DFT results

Compound & Space group & Theory & Im ε$_{inter}$ at ħω = 3 eV & Im ε$_{inter}$ at ħω = 5 eV \\
\hline
Nb$_{12}$Ga$_{3}$Sn & Pmmm, orthorhombic & DFT (r2SCAN) & 23 & 10 \\